1. interstitial C near the interface of Al2O3 on 4H-SiC(0001), 3.6 Å into the 4H-SiC from interface 2, the C face, (000-1), of 4H-SiC against Al2O3, bonded to 1 C + 3 Si at charge +2, bonded to 1 C + 3 Si at charge -2, Fermi level at the VBM of 4H-SiC, against graphite: hybrid DFT (HSE06) (remark: one site in one model; not checked against measurements) E_form(q = +2) 1.53 eV, E_form(q = -1) 5.60 eV
2. ordered Mg0.125Zn0.875Se [F-43m], Ar(i) center, alloy with ordered site occupancies: hybrid DFT (HSE06) (remark: a lower state may be missing; this method missed its lab check) only stable charge state 0.00 e
3. tetragonal SrTiO3 [I4/mcm], Pd on Ti's site, charge -1, spin 1/2, about C1 symmetry, nucleus: O with 1 Ti at 1.93 Å, 1 Pd at 2.00 Å and 4 Sr at 2.65 to 2.83 Å, 2.0 Å from the atom with the most spin: hybrid DFT (HSE06) (remark: some of the distortion may be the host's own) a_iso(¹⁷O) -19.9 MHz, ¹⁷O dipolar hyperfine coupling T (A∥ = a_iso + 2T) -3.78 MHz, eQV_zz/h at the ¹⁷O nucleus -5.86 MHz, nuclear quadrupole coupling asymmetry η 0.02, ∫(ρ↑ − ρ↓) dV over the atom's Voronoi cell 0.019 electrons, s-orbital spin population in the atom's PAW sphere 0.002 electrons
4. B1 MgO, Co(Mg) center, total spin moment of 0 μB in the +1 charge state and 1 μB in the 0 charge state, with a metastable structure in the 0 charge state: hybrid DFT (HSE06) (remark: the spin is unsure; a lower electronic state was found; a real capture probably passes through an excited state; such barriers missed their lab check, and real ones can be far lower) nonradiative electron capture barrier in the Marcus approximation, charge state +1 before capture 0.97 eV, Eb,p (classical, CC diagram, q = 0 before capture) 0.19 eV, non-radiative hole-capture barrier by Marcus theory, starting from charge state 0 0.13 eV
5. Hf/1H-MoSe2 free-standing monolayer with a four-Se vacancy cluster made of two adjacent empty columns (one Hf atom): r2SCAN+rVV10 (remark: not checked against measurements; leaving the opening costs more; at its deepest site the atom has taken the place of one Mo, which it pushed off) energy barrier for passing through the monolayer from its lowest-energy site 1.46 eV
6. the first intermediate in the aqueous cleavage of the Si-N bond of Si(NH2)2(OH)-N(SiH3)2 (a cluster model of silicon nitride) by HO2⁻ (keeping its O-O bond), 3 further explicit waters, etchant at 1 mol/L, associative path; at this point: adduct: ωB97M-V/SMD//B3LYP-D4 Si-N Wiberg bond order (bond to the leaving group) 0.67, q_IAO(central Si) 1.72 e, charge of the departing N atom in the intrinsic atomic orbital basis -1.33 e
7. α-quartz SiO2, Ga(Si)-K(i) complex, charge +1, spin 1/2, about C1 symmetry, nucleus: Si with 4 O at 1.59 to 1.63 Å, 3.89 Å from the atom with the most spin: DD-PBE0 on HSE06 geometries (remark: HSE06, which gave the structure, may spread the hole too far; the isotropic part lacks core polarization) isotropic HFCC of ²⁹Si 0.72 MHz, axial component b of the ²⁹Si hyperfine tensor (A∥ = a + 2b) -0.46 MHz
8. rutile SnO2 [P42/mnm], Al on Sn's site next to Nb on Sn's site, charge +1, spin 1/2, about Cs symmetry, nucleus: Nb with 6 O at 1.89 to 2.08 Å, part of the defect, 4.69 Å from the atom with the most spin: DD-PBE0 on HSE06 geometries (remark: transition-metal guests' couplings missed their lab check) isotropic HFCC of niobium-93 -0.33 MHz, dipolar ⁹³Nb hyperfine coupling T (A∥ = A_iso + 2T) 0.17 MHz
9. a-SiC:H with 42 at.% H (modeled as Si40C44H60), reaction Si-CH3 + CH3OH → Si-OCH3 + CH4 of one molecule with one Si-CH3 bond, for one 1.85 Å bond chosen for a low-energy transition state, attacked Si bonded to 4 C, leaving C bonded to 3 H and 1 Si at 105°, 111° and 116° to that bond: r2SCAN+rVV10 (remark: the glass is a bond-switching model) ZPE correction to the energy of the reactant complex (relative to the isolated molecule and pristine glass) 0.09 eV, ZPE(TS) − ZPE(free gas) − ZPE(empty glass) -0.08 eV, zero-point contribution to the reaction energy (referenced to the isolated molecule and the empty glass, by-product in the gas phase) 0.00 eV
10. Sb on Zr's site in amorphous Zr41Si11N48, mean over sites: RPBE on r2SCAN geometries (remark: not checked against measurements; a learned potential made the glass; some hops don't start from their lowest state; other atoms move most in some hops; sites were chosen for an easy hop of the host's atom) vacancy exchange barrier with a neighboring Zr vacancy 0.60 eV
11. (100)-oriented HfF4 surface, reaction Hf(N2H4)* + 4 F* → Hf vacancy + HfF4(N2H4)(g) at a top Hf atom (originally bonded to 6 F), A = 1.52 nm² per surface cell: ωB97M-V//r2SCAN+rVV10 (remark: not checked against measurements) desorption energy (E_des) of the etch product 4.63 eV
12. anatase (TiO2), Fe(Ti) center, net spin moment: 5 μB for charge -1, 4 μB for charge -2: HISS (remark: such values missed their lab check) ΔE_rel at q = -1, initial geometry q = -2 0.89 eV, SHR in charge state -1, from the geometry of charge state -2 12, effective phonon frequency ħΩ for charge state -1 in the -1/-2 configuration coordinate diagram 68 meV, ΔE_rel at q = -2, initial geometry q = -1 0.83 eV, SHR in charge state -2, from the geometry of charge state -1 12, effective phonon frequency ħΩ for charge state -2 in the -1/-2 configuration coordinate diagram 64 meV
13. reaction Ru(Me-amd)2(CO)2* → Ru(Me-amd)2(CO)* + CO* on Ru(0001) precovered with 5.0 CH3 per nm², 1.59 nm² cell, Me-amd: N,N'-dimethylacetamidinate: harmonic transition-state theory on RPBE//rev-vdW-DF2 (remark: any barrier to entering the layer is left out; may be too fast, as any rise to the separated fragments isn't counted) log10 of the unblocked reaction probability per gas-surface encounter at 300 °C (no blocking by the layer) -30.1
14. a-In–Ga–Zn–O with cation ratio In:Ga:Zn = 2:3:1, Ga atom (bonded to 4 O at 1.84 to 1.87 Å) (the higher in coupling of 2 such), quenched structure 5, no defects: HSE06 on r2SCAN geometries (remark: such values missed their lab check; a learned potential made the glass) ⁷¹Ga C_Q -4.8 MHz
15. W/Rh(110) (single adatom): transition-state theory on RPBE with PBEsol's prefactor (remark: the same calculation in r2SCAN+rVV10 missed its lab check on barriers; the adatom is metastable, as it's lower once it enters or rearranges the surface) single-path rate of place exchange between adatom and surface atom at 25 °C 320000 s⁻¹, single-path rate of place exchange between adatom and surface atom at 100 °C 7.5e+06 s⁻¹, single-path rate of place exchange between adatom and surface atom at 250 °C 2.7e+08 s⁻¹, single-path rate of place exchange between adatom and surface atom at 400 °C 1.9e+09 s⁻¹
16. cubic Y2O3, Ag(i) migration, path: the lowest for long-range travel, charge +1: DFT-PBEsol (remark: a rival form or path lies close; not checked against measurements) ΔVm (> 0 if the migration barrier rises under compression) 1.2 Å³, strain derivative of the migration barrier for biaxial strain in the (001) plane (tensile positive), minimum over orientations -47 meV/%, rate of change of the diffusion barrier with equibiaxial tensile strain in the (001) plane, highest value over orientations 24 meV/%, smallest signed change in migration barrier per unit tensile strain over all orientations, uniaxial stress along [110] -68 meV/%, (∂Em/∂ε)_max over orientations, uniaxial stress along [110], tension positive 54 meV/%